Computed values

RPBE on rescaled PBEsol geometries predicts that a foreign W atom on the (111) crystal face of Rh [Fm-3m] (unreconstructed stepped (332) slab, type-B close-packed step edge with a triangular microfacet, terraces 12.3 Å across, 8.0 Å of step per W atom) (remark: the same calculation in r2SCAN+rVV10 missed its lab check; a single point with large forces left, so relaxing it would change the energy) has an energetic preference for the best step site over the best terrace site (positive for accumulation at steps) of 0.60 eV, a change in step formation energy per unit length when W moves from a terrace site to a step site of -74 meV/Å, a log₁₀(θ_step/θ_terrace) for the most favorable step and terrace sites in the dilute Boltzmann limit at 25 °C of 10.2, a log₁₀(θ_step/θ_terrace) for the most favorable step and terrace sites in the dilute Boltzmann limit at 200 °C of 6.4 and a log₁₀(θ_step/θ_terrace) for the most favorable step and terrace sites in the dilute Boltzmann limit at 400 °C of 4.5.